Relaxed structures from a DFT study of Y substituting for Hf at the (100) twin boundary in monoclinic HfO2

They can include metastable forms and reference structures, such as a clean host or a free molecule. Learned potentials proposed many of the starting structures, and made any amorphous part.

A periodic cell (Hf95O192Y, charge -1), relaxed in r2SCAN:
288
Lattice="10.3634 5.2949 0 0 10.5898 0 0 0 30.2967" pbc="T T T"
O 1.313 1.301 0.258
O 1.28 3.948 0.262
O 6.462 3.946 0.26
O 1.312 6.595 0.26
O 6.494 6.595 0.261
O 1.281 9.243 0.258
O 6.463 9.242 0.261
O 6.494 11.889 0.259
Hf 2.804 2.652 1.136
Hf 4.969 5.298 1.131
Hf 10.153 5.3 1.13
Hf 2.805 7.948 1.129
Hf 7.989 7.946 1.132
Hf 4.97 10.595 1.132
Hf 10.152 10.594 1.134
Hf 7.989 13.239 1.129
O 3.46 4.375 2.174
O 4.314 7.022 2.171
O 9.504 7.026 2.165
O 3.466 9.666 2.173
O 8.645 9.669 2.174
O 4.314 12.315 2.175
O 9.495 12.314 2.176
O 8.642 14.959 2.161
O 1.726 2.608 2.869
O 0.871 5.255 2.868
O 6.048 5.257 2.864
O 1.723 7.903 2.857
O 6.909 7.903 2.866
O 0.877 10.551 2.856
O 6.053 10.552 2.864
O 6.907 13.194 2.862
Hf 0.213 1.704 3.927
Hf 2.378 4.358 3.927
Hf 7.56 4.361 3.913
Hf 0.223 7.005 3.925
Hf 5.395 7.014 3.919
Hf 2.379 9.655 3.924
Hf 7.559 9.661 3.923
Hf 5.402 12.304 3.926
O 9.025 5.641 4.698
O 3.937 3.012 4.768
O 3.85 5.654 4.778
O 3.924 8.295 4.776
O 9.104 8.3 4.779
O 3.86 10.939 4.774
O 9.036 10.94 4.783
O 9.108 13.583 4.783
O 1.254 3.136 5.302
O 1.34 5.778 5.307
O 6.52 5.79 5.295
O 1.264 8.419 5.285
O 6.427 8.446 5.292
O 1.348 11.075 5.292
O 6.529 11.084 5.3
O 6.444 13.729 5.304
Hf 2.819 1.792 6.181
Hf 4.977 4.436 6.174
Hf 2.813 7.073 6.184
Hf 7.982 7.075 6.163
Hf 4.964 9.723 6.183
Hf 10.145 9.715 6.184
Hf 7.994 12.369 6.187
Hf 10.144 15.006 6.173
O 9.488 6.167 7.079
O 3.46 3.582 7.195
O 4.353 6.204 7.2
O 3.455 8.83 7.212
O 8.627 8.832 7.22
O 4.365 11.498 7.193
O 9.519 11.483 7.208
O 8.617 14.125 7.218
O 1.847 1.791 7.914
O 0.839 4.388 7.936
O 6.04 4.412 7.929
O 1.768 7.01 7.939
O 6.927 7.053 7.936
O 0.87 9.6 7.877
O 6.035 9.7 7.927
O 6.926 12.339 7.934
Y 0.181 0.883 8.97
Hf 2.379 3.514 8.958
Hf 0.219 6.163 8.971
Hf 5.396 6.175 8.969
Hf 2.36 8.807 8.968
Hf 7.556 8.815 8.981
Hf 5.398 11.458 8.966
Hf 7.545 14.108 8.976
O 3.942 2.165 9.844
O 3.841 4.812 9.84
O 3.914 7.452 9.842
O 3.86 10.108 9.819
O 9.028 10.122 9.838
O 9.108 12.745 9.839
O 8.954 4.765 9.912
O 9.023 7.522 9.923
O 1.3 2.348 10.42
O 1.324 4.952 10.362
O 6.479 4.957 10.369
O 1.244 7.568 10.358
O 6.407 7.595 10.366
O 1.383 10.16 10.427
O 6.518 10.239 10.364
O 6.442 12.889 10.365
Hf 4.958 3.586 11.225
Hf 2.796 6.227 11.219
Hf 7.971 6.235 11.245
Hf 4.949 8.882 11.221
Hf 10.141 8.879 11.232
Hf 2.792 11.525 11.213
Hf 7.992 11.53 11.222
Hf 10.149 14.173 11.225
O 3.472 2.681 12.296
O 4.297 5.329 12.287
O 9.496 5.344 12.29
O 3.448 7.981 12.278
O 8.65 7.978 12.332
O 4.305 10.628 12.275
O 9.488 10.628 12.286
O 8.641 13.268 12.288
O 1.721 0.919 12.979
O 0.867 3.574 12.986
O 6.056 3.579 12.97
O 1.712 6.218 12.973
O 6.882 6.226 12.984
O 0.851 8.855 12.993
O 6.044 8.868 12.971
O 6.892 11.516 12.969
Hf 2.375 2.641 14.012
Hf 0.209 5.291 14.021
Hf 5.384 5.288 14.02
Hf 2.369 7.938 14.015
Hf 7.55 7.942 14.027
Hf 0.208 10.588 14.018
Hf 5.387 10.586 14.008
Hf 7.555 13.232 14.014
O 3.865 3.992 14.893
O 3.894 6.64 14.89
O 9.074 6.642 14.9
O 3.863 9.288 14.887
O 9.047 9.294 14.899
O 3.898 11.934 14.892
O 9.078 11.938 14.892
O 9.045 14.586 14.892
O 1.305 1.35 15.432
O 1.275 3.998 15.436
O 6.455 3.995 15.43
O 1.305 6.644 15.43
O 6.483 6.641 15.439
O 1.275 9.292 15.437
O 6.452 9.294 15.431
O 6.488 11.939 15.427
Hf 4.964 2.642 16.28
Hf 2.798 5.291 16.281
Hf 7.98 5.292 16.282
Hf 4.962 7.939 16.28
Hf 10.146 7.94 16.282
Hf 2.798 10.587 16.279
Hf 7.98 10.589 16.281
Hf 10.145 13.236 16.279
O 3.465 3.576 17.346
O 4.297 6.224 17.346
O 9.481 6.223 17.348
O 3.463 8.871 17.344
O 8.643 8.87 17.346
O 4.3 11.518 17.345
O 9.481 11.518 17.344
O 8.645 14.165 17.345
O 0.86 2.689 18.035
O 1.722 5.336 18.034
O 6.902 5.335 18.035
O 0.86 7.984 18.033
O 6.04 7.984 18.033
O 1.723 10.632 18.034
O 6.903 10.631 18.034
O 6.043 13.277 18.032
Hf 0.213 0.936 19.073
Hf 2.37 3.583 19.073
Hf 0.213 6.231 19.072
Hf 5.394 6.231 19.072
Hf 2.369 8.879 19.072
Hf 7.551 8.878 19.073
Hf 5.394 11.526 19.073
Hf 7.551 14.173 19.073
O 3.842 2.298 19.946
O 3.924 4.946 19.946
O 9.105 4.945 19.946
O 3.841 7.593 19.946
O 9.023 7.593 19.947
O 3.924 10.24 19.946
O 9.105 10.24 19.945
O 9.023 12.888 19.946
O 1.331 2.157 20.468
O 1.253 4.804 20.468
O 6.435 4.804 20.468
O 1.33 7.452 20.467
O 6.512 7.451 20.467
O 1.254 10.099 20.468
O 6.435 10.099 20.468
O 6.512 12.747 20.467
Hf 4.962 3.519 21.33
Hf 2.805 6.166 21.329
Hf 7.987 6.166 21.329
Hf 4.961 8.813 21.329
Hf 10.143 8.813 21.329
Hf 2.805 11.461 21.329
Hf 7.987 11.461 21.329
Hf 10.143 14.108 21.33
O 3.45 4.411 22.373
O 8.632 4.41 22.373
O 4.317 7.058 22.373
O 9.499 7.058 22.373
O 3.45 9.705 22.373
O 8.632 9.705 22.373
O 4.317 12.353 22.373
O 9.499 12.353 22.373
O 1.728 0.885 23.076
O 0.859 3.533 23.076
O 6.041 3.532 23.077
O 1.727 6.18 23.076
O 6.909 6.18 23.076
O 0.859 8.827 23.076
O 6.041 8.827 23.076
O 6.909 11.475 23.076
Hf 0.215 1.777 24.116
Hf 2.372 4.424 24.116
Hf 7.553 4.424 24.117
Hf 0.215 7.072 24.116
Hf 5.397 7.072 24.116
Hf 2.372 9.719 24.116
Hf 7.553 9.719 24.116
Hf 5.397 12.366 24.116
O 3.846 3.138 24.982
O 3.924 5.785 24.982
O 9.106 5.786 24.981
O 3.846 8.433 24.982
O 9.027 8.433 24.982
O 3.924 11.08 24.981
O 9.106 11.08 24.982
O 9.027 13.728 24.982
O 1.335 2.997 25.503
O 1.254 5.645 25.504
O 6.435 5.645 25.504
O 1.335 8.292 25.503
O 6.517 8.292 25.503
O 1.254 10.94 25.503
O 6.436 10.939 25.504
O 6.516 13.587 25.503
Hf 2.807 1.712 26.373
Hf 4.964 4.359 26.374
Hf 2.808 7.006 26.373
Hf 7.989 7.006 26.374
Hf 4.964 9.654 26.373
Hf 10.146 9.654 26.374
Hf 7.989 12.301 26.373
Hf 10.146 14.949 26.373
O 4.316 2.606 27.416
O 3.455 5.253 27.415
O 8.637 5.253 27.414
O 4.317 7.901 27.416
O 9.498 7.901 27.416
O 3.457 10.55 27.415
O 8.637 10.549 27.416
O 9.499 13.195 27.414
O 1.714 1.72 28.103
O 0.876 4.367 28.105
O 6.057 4.367 28.105
O 1.715 7.014 28.104
O 6.896 7.014 28.104
O 0.877 9.662 28.102
O 6.059 9.662 28.104
O 6.896 12.31 28.105
Hf 0.214 2.65 29.165
Hf 2.378 5.297 29.166
Hf 7.56 5.297 29.165
Hf 0.214 7.945 29.163
Hf 5.396 7.945 29.165
Hf 2.379 10.594 29.164
Hf 7.56 10.592 29.165
Hf 5.394 13.24 29.165
O 3.871 3.946 30.018
O 3.903 6.593 30.016
O 9.084 6.593 30.014
O 3.872 9.242 30.015
O 9.054 9.241 30.018
O 3.902 11.889 30.018
O 9.085 11.887 30.018
O 9.053 14.534 30.01

A periodic cell (Hf95O192Y, charge -1), relaxed in r2SCAN:
288
Lattice="10.3634 5.2949 0 0 10.5898 0 0 0 30.2967" pbc="T T T"
O 1.31 1.307 0.266
O 1.279 3.955 0.266
O 6.46 3.955 0.266
O 1.31 6.602 0.266
O 6.492 6.603 0.266
O 1.279 9.25 0.265
O 6.461 9.251 0.266
O 6.492 11.898 0.266
Hf 2.803 2.659 1.134
Hf 4.966 5.306 1.133
Hf 10.148 5.306 1.133
Hf 2.803 7.954 1.133
Hf 7.984 7.955 1.134
Hf 4.967 10.602 1.134
Hf 10.149 10.601 1.133
Hf 7.984 13.249 1.134
O 3.462 4.378 2.18
O 4.308 7.025 2.178
O 9.489 7.026 2.178
O 3.462 9.673 2.178
O 8.645 9.673 2.18
O 4.307 12.32 2.18
O 9.488 12.319 2.18
O 8.643 14.967 2.18
O 1.719 2.617 2.868
O 0.868 5.264 2.869
O 6.048 5.264 2.868
O 1.719 7.91 2.865
O 6.902 7.912 2.869
O 0.867 10.558 2.866
O 6.05 10.559 2.868
O 6.9 13.207 2.869
Hf 0.213 1.721 3.924
Hf 2.373 4.366 3.927
Hf 7.551 4.367 3.925
Hf 0.214 7.014 3.925
Hf 5.395 7.017 3.923
Hf 2.373 9.662 3.923
Hf 7.556 9.665 3.925
Hf 5.396 12.31 3.926
O 3.922 3.005 4.775
O 3.847 5.653 4.782
O 9.023 5.655 4.772
O 3.922 8.298 4.776
O 9.101 8.301 4.782
O 3.848 10.946 4.78
O 9.03 10.947 4.785
O 9.099 13.591 4.782
O 1.249 3.145 5.301
O 1.335 5.793 5.302
O 6.513 5.795 5.303
O 1.25 8.437 5.293
O 6.434 8.443 5.301
O 1.333 11.089 5.294
O 6.519 11.091 5.301
O 6.432 13.737 5.306
Hf 2.807 1.782 6.182
Hf 4.959 4.433 6.184
Hf 2.808 7.08 6.179
Hf 7.981 7.083 6.179
Hf 4.965 9.73 6.187
Hf 10.145 9.728 6.186
Hf 7.986 12.375 6.191
Hf 10.139 15.018 6.171
O 3.433 3.551 7.193
O 4.318 6.188 7.214
O 9.489 6.182 7.202
O 3.45 8.832 7.201
O 8.638 8.829 7.217
O 4.328 11.488 7.207
O 9.499 11.481 7.218
O 8.627 14.129 7.216
O 1.732 1.763 7.912
O 0.868 4.429 7.912
O 6.038 4.42 7.922
O 1.722 7.07 7.914
O 6.896 7.072 7.914
O 0.877 9.72 7.867
O 6.063 9.721 7.905
O 6.904 12.363 7.925
Hf 0.202 0.874 8.95
Hf 2.38 3.526 8.969
Hf 0.224 6.169 8.973
Hf 5.391 6.177 8.976
Hf 2.37 8.82 8.963
Hf 7.552 8.818 8.971
Hf 5.388 11.468 8.981
Hf 7.543 14.112 8.974
O 3.978 2.244 9.768
O 3.84 4.835 9.839
O 9.003 4.809 9.829
O 9.073 7.447 9.826
O 3.918 7.451 9.834
O 3.895 10.056 9.774
O 9.037 10.105 9.83
O 9.112 12.755 9.831
O 1.186 2.345 10.283
O 1.254 10.178 10.273
O 1.339 4.955 10.355
O 6.509 4.952 10.353
O 1.26 7.578 10.357
O 6.436 7.593 10.355
O 6.536 10.24 10.351
O 6.455 12.886 10.376
Hf 4.956 3.596 11.228
Hf 2.813 6.24 11.225
Hf 7.991 6.228 11.226
Hf 4.974 8.889 11.236
Hf 10.142 8.886 11.22
Y 2.776 11.521 11.223
Hf 7.992 11.535 11.229
Hf 10.151 14.178 11.215
O 3.476 2.795 12.328
O 9.511 5.341 12.268
O 4.355 5.387 12.266
O 3.443 8.008 12.268
O 8.645 7.984 12.274
O 4.431 10.604 12.29
O 9.512 10.649 12.268
O 8.638 13.287 12.275
O 0.867 3.587 12.965
O 6.067 3.581 12.974
O 1.735 6.225 12.978
O 6.934 6.207 12.985
O 6.073 8.829 12.989
O 0.876 8.876 12.965
O 6.943 11.503 12.991
O 1.69 0.958 13.1
Hf 2.382 2.662 14.026
Hf 0.221 5.299 14.012
Hf 5.405 5.299 14.016
Hf 7.575 7.936 14.025
Hf 2.382 7.953 14.017
Hf 0.211 10.594 14.035
Hf 5.41 10.579 14.016
Hf 7.565 13.238 14.018
O 3.889 4.02 14.912
O 9.096 6.642 14.901
O 3.909 6.659 14.888
O 3.876 9.3 14.895
O 9.062 9.294 14.891
O 9.097 11.94 14.891
O 3.914 11.952 14.897
O 9.048 14.578 14.902
O 1.286 4.012 15.428
O 6.47 4.001 15.435
O 6.499 6.646 15.433
O 1.319 6.655 15.43
O 1.283 9.298 15.43
O 6.476 9.288 15.442
O 6.507 11.95 15.439
O 1.318 1.365 15.518
Hf 4.976 2.655 16.281
Hf 2.812 5.305 16.282
Hf 7.988 5.294 16.288
Hf 10.163 7.946 16.291
Hf 4.973 7.95 16.281
Hf 2.807 10.606 16.283
Hf 7.991 10.593 16.28
Hf 10.154 13.238 16.282
O 4.31 6.233 17.347
O 3.473 8.878 17.349
O 9.491 11.525 17.348
O 3.47 3.583 17.35
O 9.48 6.235 17.36
O 8.654 8.881 17.351
O 4.309 11.527 17.351
O 8.659 14.173 17.356
O 1.733 5.346 18.038
O 6.908 5.34 18.039
O 0.869 7.99 18.037
O 6.051 7.99 18.038
O 1.733 10.64 18.047
O 6.913 10.64 18.038
O 6.05 13.286 18.041
O 0.857 2.707 18.055
Hf 0.22 0.944 19.078
Hf 2.379 3.592 19.075
Hf 0.222 6.238 19.074
Hf 5.402 6.24 19.075
Hf 2.378 8.887 19.072
Hf 7.56 8.887 19.073
Hf 5.403 11.534 19.074
Hf 7.558 14.18 19.078
O 3.848 2.306 19.953
O 3.931 4.954 19.952
O 9.112 4.953 19.954
O 3.848 7.601 19.952
O 9.027 7.601 19.956
O 3.932 10.248 19.953
O 9.114 10.248 19.952
O 9.03 12.895 19.952
O 1.337 2.164 20.479
O 1.262 4.813 20.474
O 6.442 4.812 20.474
O 1.336 7.459 20.473
O 6.516 7.458 20.474
O 1.261 10.105 20.477
O 6.443 10.107 20.473
O 6.518 12.754 20.475
Hf 4.967 3.526 21.332
Hf 2.81 6.175 21.332
Hf 7.992 6.174 21.333
Hf 4.968 8.822 21.331
Hf 10.15 8.821 21.331
Hf 2.811 11.468 21.332
Hf 7.993 11.468 21.332
Hf 10.149 14.116 21.332
O 3.457 4.42 22.379
O 8.638 4.419 22.38
O 4.32 7.067 22.379
O 9.502 7.067 22.38
O 3.457 9.713 22.38
O 8.639 9.714 22.379
O 4.321 12.362 22.38
O 9.502 12.361 22.38
O 1.733 0.893 23.084
O 0.863 3.541 23.083
O 6.044 3.54 23.083
O 1.732 6.188 23.083
O 6.914 6.188 23.083
O 0.863 8.835 23.083
O 6.045 8.835 23.082
O 6.914 11.482 23.082
Hf 0.219 1.785 24.119
Hf 2.375 4.432 24.118
Hf 7.557 4.432 24.119
Hf 0.219 7.079 24.119
Hf 5.401 7.08 24.119
Hf 2.375 9.727 24.118
Hf 7.557 9.727 24.118
Hf 5.401 12.374 24.119
O 3.848 3.146 24.988
O 3.927 5.794 24.988
O 9.109 5.794 24.989
O 3.848 8.441 24.988
O 9.029 8.441 24.988
O 3.928 11.089 24.989
O 9.109 11.088 24.989
O 9.029 13.736 24.988
O 1.336 3.005 25.511
O 1.257 5.652 25.509
O 6.439 5.652 25.51
O 1.336 8.3 25.511
O 6.518 8.3 25.51
O 1.257 10.947 25.51
O 6.439 10.947 25.51
O 6.518 13.595 25.51
Hf 2.808 1.72 26.376
Hf 4.965 4.367 26.375
Hf 2.808 7.015 26.375
Hf 7.99 7.015 26.375
Hf 4.965 9.662 26.375
Hf 10.147 9.662 26.375
Hf 7.99 12.309 26.375
Hf 10.147 14.957 26.375
O 4.315 2.615 27.422
O 3.458 5.262 27.422
O 8.639 5.263 27.422
O 4.315 7.91 27.422
O 9.497 7.91 27.422
O 3.458 10.558 27.422
O 8.64 10.558 27.422
O 9.497 13.205 27.422
O 1.715 1.728 28.11
O 0.876 4.375 28.11
O 6.057 4.375 28.11
O 1.715 7.023 28.11
O 6.896 7.023 28.11
O 0.876 9.67 28.11
O 6.058 9.67 28.11
O 6.896 12.318 28.11
Hf 0.213 2.658 29.167
Hf 2.377 5.306 29.166
Hf 7.559 5.306 29.167
Hf 0.212 7.953 29.167
Hf 5.394 7.953 29.167
Hf 2.377 10.601 29.167
Hf 7.559 10.601 29.167
Hf 5.394 13.248 29.167
O 3.87 3.954 30.023
O 3.901 6.602 30.022
O 9.082 6.602 30.022
O 3.871 9.249 30.022
O 9.052 9.249 30.023
O 3.901 11.897 30.023
O 9.082 11.897 30.023
O 9.051 14.544 30.023

A periodic cell (Hf95O192Y, charge -1), relaxed in r2SCAN:
288
Lattice="10.3634 5.2949 0 0 10.5898 0 0 0 30.2967" pbc="T T T"
O 1.34 1.307 0.307
O 1.309 3.955 0.307
O 6.491 3.955 0.307
O 1.34 6.602 0.307
O 6.522 6.603 0.307
O 1.309 9.249 0.307
O 6.491 9.25 0.307
O 6.522 11.897 0.308
Hf 2.834 2.659 1.171
Hf 4.998 5.307 1.171
Hf 10.18 5.306 1.171
Hf 2.833 7.954 1.172
Hf 8.015 7.954 1.171
Hf 4.998 10.601 1.172
Hf 10.18 10.601 1.172
Hf 8.015 13.248 1.172
O 3.494 4.378 2.219
O 4.338 7.025 2.221
O 9.521 7.025 2.219
O 3.494 9.672 2.221
O 8.674 9.673 2.22
O 4.339 12.32 2.221
O 9.521 12.321 2.22
O 8.675 14.967 2.221
O 1.754 2.615 2.909
O 0.898 5.262 2.909
O 6.079 5.262 2.909
O 1.753 7.91 2.91
O 6.934 7.91 2.909
O 0.898 10.557 2.909
O 6.079 10.557 2.91
O 6.935 13.205 2.91
Hf 0.248 1.72 3.961
Hf 2.406 4.368 3.962
Hf 7.587 4.367 3.963
Hf 0.247 7.015 3.963
Hf 5.428 7.014 3.963
Hf 2.405 9.661 3.964
Hf 7.587 9.661 3.964
Hf 5.429 12.309 3.964
O 3.956 3.006 4.819
O 3.88 5.652 4.822
O 9.062 5.651 4.822
O 3.954 8.299 4.822
O 9.138 8.298 4.814
O 3.879 10.947 4.82
O 9.06 10.947 4.818
O 9.137 13.595 4.821
O 1.286 3.146 5.34
O 1.37 5.794 5.34
O 6.55 5.792 5.341
O 1.284 8.44 5.344
O 6.465 8.439 5.342
O 1.368 11.087 5.341
O 6.55 11.087 5.344
O 6.467 13.735 5.344
Hf 2.839 1.786 6.218
Hf 4.995 4.433 6.221
Hf 2.838 7.079 6.225
Hf 8.024 7.076 6.217
Hf 4.994 9.726 6.219
Hf 10.179 9.728 6.218
Hf 8.024 12.374 6.221
Hf 10.178 15.022 6.222
O 3.484 3.54 7.248
O 3.478 8.839 7.25
O 8.659 8.834 7.235
O 4.356 11.486 7.247
O 9.546 11.49 7.24
O 8.662 14.133 7.25
O 4.357 6.189 7.25
O 9.537 6.188 7.252
O 1.756 1.77 7.946
O 0.902 4.418 7.946
O 6.079 4.419 7.953
O 1.76 7.065 7.959
O 6.942 7.061 7.951
O 0.897 9.713 7.957
O 6.073 9.714 7.954
O 6.943 12.36 7.956
Hf 0.253 0.875 9.01
Hf 2.407 3.525 9.008
Hf 0.243 6.163 9.012
Hf 5.433 6.173 9.009
Hf 2.406 8.818 9.011
Hf 7.59 8.821 8.996
Hf 5.426 11.474 9.003
Hf 7.588 14.12 9.008
O 9.055 10.103 9.781
O 3.953 2.165 9.86
O 3.889 4.81 9.857
O 9.065 4.81 9.867
O 3.967 7.471 9.853
O 9.137 7.452 9.865
O 3.88 10.114 9.863
O 9.134 12.761 9.865
O 1.294 2.289 10.368
O 1.379 4.946 10.375
O 6.557 4.954 10.384
O 1.284 7.597 10.386
O 6.473 7.599 10.387
O 1.37 10.238 10.392
O 6.55 10.25 10.379
O 6.456 12.905 10.376
Hf 8.012 11.534 11.247
Hf 4.991 3.592 11.265
Hf 8.023 6.238 11.27
Hf 2.849 6.252 11.263
Hf 5.009 8.896 11.259
Hf 10.173 8.875 11.259
Hf 2.842 11.532 11.268
Hf 10.175 14.174 11.27
O 9.513 10.623 12.167
O 3.488 2.696 12.302
O 9.543 5.347 12.298
O 4.384 5.36 12.285
O 3.498 8.036 12.285
O 8.65 7.989 12.305
O 4.378 10.66 12.291
O 8.663 13.285 12.315
O 0.908 3.475 12.951
O 6.072 3.571 13.003
O 6.942 6.212 13.009
O 1.859 6.259 12.988
O 0.883 8.852 13.013
O 6.085 8.876 13.008
O 1.785 11.472 13.015
O 6.946 11.515 13.011
Hf 2.419 7.948 14.047
Hf 2.385 2.65 14.055
Y 0.208 5.328 14.058
Hf 5.425 5.299 14.052
Hf 7.584 7.948 14.066
Hf 0.243 10.594 14.06
Hf 5.421 10.6 14.059
Hf 7.581 13.243 14.069
O 3.9 4.006 14.915
O 9.116 6.645 14.919
O 3.961 6.655 14.909
O 3.894 9.305 14.921
O 3.916 11.944 14.926
O 9.078 14.61 14.92
O 9.006 9.256 14.981
O 9.024 12.01 15.026
O 1.325 1.342 15.458
O 1.344 3.942 15.516
O 6.489 4.002 15.464
O 1.403 6.717 15.529
O 6.529 6.654 15.468
O 1.3 9.315 15.461
O 6.46 9.304 15.476
O 6.478 11.939 15.458
Hf 4.984 2.654 16.316
Hf 2.821 5.301 16.31
Hf 8.018 5.303 16.316
Hf 4.989 7.95 16.318
Hf 10.174 7.955 16.32
Hf 2.823 10.597 16.312
Hf 7.998 10.597 16.339
Hf 10.182 13.249 16.33
O 3.509 3.591 17.395
O 4.328 6.233 17.379
O 9.507 6.236 17.386
O 3.491 8.882 17.381
O 8.689 8.891 17.422
O 4.319 11.533 17.387
O 9.524 11.516 17.4
O 8.681 14.185 17.389
O 0.891 2.693 18.083
O 1.76 5.346 18.082
O 6.93 5.342 18.071
O 0.878 8.001 18.1
O 6.072 7.99 18.075
O 1.749 10.639 18.073
O 6.924 10.638 18.085
O 6.078 13.281 18.067
Hf 0.244 0.945 19.111
Hf 2.4 3.594 19.107
Hf 0.246 6.236 19.116
Hf 5.423 6.239 19.104
Hf 2.399 8.888 19.111
Hf 7.579 8.885 19.12
Hf 5.417 11.539 19.112
Hf 7.58 14.183 19.108
O 3.87 2.309 19.992
O 3.956 4.956 19.993
O 9.135 4.954 19.991
O 3.87 7.603 19.989
O 9.05 7.599 19.997
O 9.135 10.249 20
O 3.952 10.251 19.991
O 9.049 12.896 19.994
O 1.357 2.163 20.516
O 1.286 4.81 20.516
O 6.467 4.812 20.509
O 1.361 7.461 20.523
O 6.537 7.457 20.512
O 1.284 10.109 20.512
O 6.462 10.11 20.519
O 6.537 12.756 20.51
Hf 4.991 3.529 21.369
Hf 2.834 6.175 21.369
Hf 8.015 6.173 21.368
Hf 4.99 8.822 21.369
Hf 10.173 8.821 21.371
Hf 2.832 11.471 21.37
Hf 8.014 11.471 21.369
Hf 10.173 14.116 21.367
O 3.482 4.42 22.421
O 4.343 7.069 22.419
O 9.524 7.067 22.422
O 3.481 9.716 22.419
O 8.663 9.715 22.422
O 4.343 12.364 22.419
O 9.524 12.363 22.42
O 8.664 15.01 22.419
O 0.887 3.541 23.124
O 6.069 3.541 23.122
O 1.758 6.188 23.124
O 6.938 6.187 23.122
O 0.885 8.837 23.123
O 6.068 8.836 23.122
O 1.757 11.484 23.124
O 6.938 11.484 23.124
Hf 0.244 1.785 24.157
Hf 2.4 4.433 24.156
Hf 7.582 4.432 24.156
Hf 0.244 7.08 24.155
Hf 5.426 7.08 24.155
Hf 2.399 9.727 24.156
Hf 7.582 9.727 24.156
Hf 5.426 12.375 24.156
O 3.873 3.147 25.03
O 3.954 5.794 25.029
O 9.136 5.794 25.029
O 3.873 8.442 25.029
O 9.054 8.441 25.03
O 3.954 11.089 25.029
O 9.136 11.089 25.03
O 9.054 13.736 25.03
O 1.362 3.005 25.552
O 1.284 5.653 25.552
O 6.466 5.653 25.551
O 1.361 8.3 25.55
O 6.543 8.3 25.55
O 1.284 10.947 25.551
O 6.465 10.948 25.552
O 6.543 13.595 25.55
Hf 2.835 1.72 26.413
Hf 4.993 4.368 26.413
Hf 2.835 7.015 26.413
Hf 8.017 7.015 26.413
Hf 4.992 9.663 26.413
Hf 10.175 9.663 26.413
Hf 8.017 12.31 26.413
Hf 10.174 14.957 26.413
O 4.342 2.616 27.463
O 3.487 5.264 27.463
O 8.668 5.264 27.463
O 4.342 7.911 27.463
O 9.524 7.911 27.463
O 3.487 10.559 27.463
O 8.668 10.559 27.463
O 9.524 13.206 27.463
O 1.744 1.728 28.151
O 0.904 4.376 28.151
O 6.086 4.376 28.151
O 1.744 7.023 28.151
O 6.925 7.023 28.151
O 0.904 9.671 28.151
O 6.085 9.671 28.151
O 6.926 12.318 28.151
Hf 0.242 2.659 29.204
Hf 2.406 5.306 29.205
Hf 7.588 5.306 29.205
Hf 0.242 7.953 29.204
Hf 5.423 7.954 29.204
Hf 2.406 10.601 29.205
Hf 7.588 10.601 29.205
Hf 5.424 13.248 29.204
O 3.9 3.955 30.064
O 3.931 6.602 30.064
O 9.112 6.602 30.064
O 3.9 9.25 30.064
O 9.082 9.25 30.064
O 3.931 11.897 30.064
O 9.112 11.897 30.064
O 9.082 14.544 30.064
